CaTiB2O6 [R-3, #148], temperature: 300 by Boltzmann equation in r2SCAN -> average lattice thermal conductivity at 300 K (r2SCAN) 8.9 W/(m K), minimum principal component of κph(300 K) from the BTE at the r²SCAN level 6.37 W/(m K), anisotropy factor κ_lat(max)/κ_lat(min) at T = 300 K from the BTE with the r2SCAN meta-GGA 1.60, average frequency-normalised phonon linewidth at 300 K (Boltzmann transport, r2SCAN) 1.52 %, off-diagonal fraction κOD/κL at 300 K (BTE, r2SCAN) 4.32 %
SnGe2O6 [P-31m, #162], temperature: 300 by Boltzmann equation in r2SCAN -> average lattice thermal conductivity at 300 K (r2SCAN) 30.5 W/(m K), minimum principal component of κph(300 K) from the BTE at the r²SCAN level 30.31 W/(m K), anisotropy factor κ_lat(max)/κ_lat(min) at T = 300 K from the BTE with the r2SCAN meta-GGA 1.02, average frequency-normalised phonon linewidth at 300 K (Boltzmann transport, r2SCAN) 0.84 %, off-diagonal fraction κOD/κL at 300 K (BTE, r2SCAN) 1.06 %
CuSi2N3 [Imm2, #44], temperature: 300 by Boltzmann equation in r2SCAN -> average lattice thermal conductivity at 300 K (r2SCAN) 23.0 W/(m K), average frequency-normalised phonon linewidth at 300 K (Boltzmann transport, r2SCAN) 1.63 %, off-diagonal fraction κOD/κL at 300 K (BTE, r2SCAN) 0.76 %
CaTiPd2Bi2 [I-42d], temperature: 300 by Boltzmann equation in r2SCAN -> average lattice thermal conductivity at 300 K (r2SCAN) 3.4 W/(m K), minimum principal component of κph(300 K) from the BTE at the r²SCAN level 3.19 W/(m K), anisotropy factor κ_lat(max)/κ_lat(min) at T = 300 K from the BTE with the r2SCAN meta-GGA 1.10, average frequency-normalised phonon linewidth at 300 K (Boltzmann transport, r2SCAN) 1.00 %, off-diagonal fraction κOD/κL at 300 K (BTE, r2SCAN) 3.00 %
BP [P63mc, #186], temperature: 300 by Boltzmann equation in r2SCAN -> average lattice thermal conductivity at 300 K (r2SCAN) 359.5 W/(m K), minimum principal component of κph(300 K) from the BTE at the r²SCAN level 300.46 W/(m K), anisotropy factor κ_lat(max)/κ_lat(min) at T = 300 K from the BTE with the r2SCAN meta-GGA 1.29, average frequency-normalised phonon linewidth at 300 K (Boltzmann transport, r2SCAN) 0.15 %, off-diagonal fraction κOD/κL at 300 K (BTE, r2SCAN) 0.04 %; vs lab value: BP (zincblende, F-43m): thermal conductivity = 4.6 W/(cm K)
Be2GeSiP4 [Pc, #7], temperature: 300 by Boltzmann equation in r2SCAN -> average lattice thermal conductivity at 300 K (r2SCAN) 62.9 W/(m K), minimum principal component of κph(300 K) from the BTE at the r²SCAN level 59.36 W/(m K), anisotropy factor κ_lat(max)/κ_lat(min) at T = 300 K from the BTE with the r2SCAN meta-GGA 1.11, average frequency-normalised phonon linewidth at 300 K (Boltzmann transport, r2SCAN) 0.24 %
α-NiS [P63/mmc, #194], temperature: 300 by Boltzmann equation in r2SCAN (remark: without scattering by spins) -> average lattice thermal conductivity at 300 K (r2SCAN) 6.1 W/(m K), minimum principal component of κph(300 K) from the BTE at the r²SCAN level 6.06 W/(m K), anisotropy factor κ_lat(max)/κ_lat(min) at T = 300 K from the BTE with the r2SCAN meta-GGA 1.02
BeLi2SiO4 [Pc, #7], temperature: 300 by Boltzmann equation in r2SCAN -> average lattice thermal conductivity at 300 K (r2SCAN) 27.1 W/(m K), minimum principal component of κph(300 K) from the BTE at the r²SCAN level 25.16 W/(m K), anisotropy factor κ_lat(max)/κ_lat(min) at T = 300 K from the BTE with the r2SCAN meta-GGA 1.14, average frequency-normalised phonon linewidth at 300 K (Boltzmann transport, r2SCAN) 0.67 %, off-diagonal fraction κOD/κL at 300 K (BTE, r2SCAN) 1.55 %